Calculated properties

Mg2RuPt9 [P4/mmm], Au substituting for Pt (site 3 of 4), 1 in 18 / DFT-PBEsol / ΔE_sub: 0.3 eV
Y4Ir2Pd [R-3m], Lu substituting for Y (7-fold site), 1 in 16 / DFT-r2SCAN / electronic density of states near the Fermi level (within about 0.4 eV): 0.480 states/eV per atom
Y2CuAl7 [P4mm], neutral vacancy on the Al sublattice (V_{Al}) (site 1 of 5), 30-atom host supercell / optPBE-vdW / electronic density of states near the Fermi level (within about 0.4 eV): 0.340 states/eV per atom
CrRu3 [Pmmn], (001)-oriented surface, 9.2 Å thick film / r2SCAN+rVV10 / surface formation energy: 3.1 J/m2
K8Na3Tl13 [R-3m], Ba substituting for K (Ba_{K}) (12-fold site), 1 out of 8 / DFT-r2SCAN / electronic density of states near the Fermi level (within about 0.4 eV): 0.245 states/eV per atom
Hf5Co4Pd [P4/mmm], neutral Pd-on-Hf antisite (Pd_{Hf}) (site 1 of 3), 40-atom host supercell / DFT-PBEsol (remark: doubtful) / total spin moment per cell: 4.025 Bohr magnetons
YCuSTe [P21/c], (010)-oriented surface, 11.0 Å thick film / DFT-HSE06 / EA: 4.5 eV
YGaAl6N8 [P-42m], neutral Al vacancy (site 2 of 3), 32-atom cell, from the pure elements / DFT (LDA) (remark: doubtful: it includes the strain energy of another functional's geometry) / ΔEf: 9.0 eV
MgLaIrGe2 [I-4m2], (100)-oriented surface, 8.3 Å thick film / DFT-PBEsol / surface formation energy: 1.3 J/m2
PtTiNb2S8 [P3m1], neutral vacancy on the Nb sublattice (V_{Nb}) (site 1 of 2), 36-atom host supercell / HSE06+D3(BJ) / electronic density of states near the Fermi level (within about 0.4 eV): 0.288 states/eV per atom
Ca2LaGa6 [P6/mmm] / HSEsol / computed bandgap: 0.0 eV
CdHg2ZnS4 [I-42m], Sb substituting for S (Sb_{S}), 1 out of 16 / DD-PBE0 / computed HOMO-LUMO energy gap ΔEHL: 0.000 eV / largest single-site spin moment (m_max): 0.242 Bohr magnetons
HfCoSi3 [Cmmm] / DFT-PBEsol / min. optical phonon freq. at Γ (imag. as negative): 76.58 cm^-1
CdS [P42/mnm], (001) surface, 10.4 Å film / DFT-HSE06 / computed smallest valence-to-conduction band gap at the same k-point: 2.510 eV; vs experiment: bulk CdS (P63mc): band gap 2.42 eV (bulk)
RbLi2InCl6 [R-3], (11-20)-oriented surface, 9.6 Å thick film / HSEsol+SOC / IP: 8.3 eV
HgZnO2 [R-3m] / DFT-HSE06 / average volume per atom: 14 Å³/atom
Fr2MoOCl5 [I4mm], neutral native Cl interstitial (Cl_{i}), 36-atom host supercell / SOGGA (remark: doubtful: the moment doesn't fit the electron count, so bands are partly filled on this k-mesh) / computed widest DOS gap near the Fermi level EF: 0.428 eV / computed HOMO-LUMO energy gap ΔEHL: 0.000 eV
PdSnS [Pca21], (010)-oriented surface, 18.3 Å thick film / DFT-HSE06 / workfunction: 4.0 eV
ZnS [P3m1], C substituting for S (C_{S}) (site 8 of 8), 1 out of 24 / r2SCAN+D3(BJ) (remark: doubtful: it includes the strain energy of another functional's geometry) / ΔE_sub: 6.4 eV
V8W [I4/mmm], (100)-oriented surface, 8.9 Å thick film / DFT-HSE06 / workfunction: 3.7 eV
TaRuCoGa [F-43m], (110)-oriented surface, 8.5 Å thick film / DFT-HSE06 / computed bandgap: 0.0 eV
Sr4Ca4MgAg3 [P1] / PET-OMat-S (machine-learned potential) / θD^el: 162.3 K
SrRuIrSi2 [I-4m2], (100)-oriented surface, 10.4 Å thick film / MVS / electronic density of states near the Fermi level (within about 0.2 eV): 0.496 states/eV per atom
ScSbSe2Te [Cm], freestanding sheet, 1-layer / mBEEF (remark: doubtful: it includes the strain energy of another functional's geometry) / E_form: -0.9 eV/atom